rev-vdW-DF2 predicts that N(CH3)3 adsorbed on Mo(110) has a shortest N–Mo bond length between adsorbate and surface of 2.41 Å and a C–N bond distance in the adsorbate of 1.48 Å.